Simulation summary

r2SCAN+rVV10 gives the reaction O-H* + SiMe2(NMe2)2 → O-SiMe2(NMe2)* + HNMe2 (first ligand exchange) on hydroxylated (1̄11) surface of monoclinic HfO₂, bearing 2.3 terminal and 2.3 bridging OH groups per square nanometre (lateral cell area of 1.31 nm²) (remark: other bonds change too) a Si–O distance for the bond formed in the reaction, in the product of 1.61 angstrom.
r2SCAN+rVV10 gives the etch step (*Ge)2(*SiH)SiH + H2O2(g) → (*Ge)(*SiH)SiH(OH) + *Ge(OH) (H2O2 breaking the Si-Ge back bond; Ge in place of two of the site's Si neighbours) on (2×1)-reconstructed Si(100) carrying one H on every dimer atom (A = 1.18 nm² per surface cell) a product-state length of the new Si-O bond of 1.64 angstrom and a product-state length of the new Ge-O bond of 1.83 angstrom.
r2SCAN+rVV10 predicts that the reaction O-H* + SiMe3(OMe) → O-SiMe3* + MeOH (first ligand exchange) on hydroxylated α-Al₂O₃ substrate, (0001) face, bridging OH site density 15.3 nm⁻² (lateral cell area of 1.37 nm²) has a Si–O distance for the bond formed in the reaction, in the product of 1.71 angstrom.
r2SCAN+rVV10 predicts that the etch step (*O)2SiF2 + H2O(g) + H2O(g) → (*O)SiF2(OH) + *OH + H2O(g) (H2O breaking the Si-O back bond, with a second H2O as the proton's relay; once the site has reacted with 1 HF) on single-silanol-terminated (101) surface of α-cristobalite SiO₂ with a hydroxyl density of 4.9 nm⁻² (1.63 nm² slab model) has a final-state length of the newly formed Si–O bond of 1.60 angstrom and a final-state length of the newly formed O–H bond of 0.96 angstrom.
r2SCAN+rVV10 gives the etch step (*N)2(*NH)Si(OH) + H2O(g) → (*N)2Si(OH)2···*NH2 (H2O adding across the Si-N back bond (to *NH)) on β-Si₃N₄(0001) with 6.0 × 10¹⁴ NH₂/cm² and 6.0 × 10¹⁴ NH/cm² (1.50 nm² slab model) a final-state length of the newly formed Si–O bond of 1.76 angstrom and a final-state length of the newly formed N–H bond of 1.03 angstrom.
r2SCAN+rVV10 predicts that the reaction O-H* + SiH3(NiPr2) → O-SiH3* + HNiPr2 (first ligand exchange) on non-crystalline InGaZnO₄ with 6.9 surface OH per nm² (lateral cell area of 1.16 nm²) (remark: one patch of a glass that a learned potential made) has a Si–O distance for the bond formed in the reaction, in the product of 1.66 angstrom.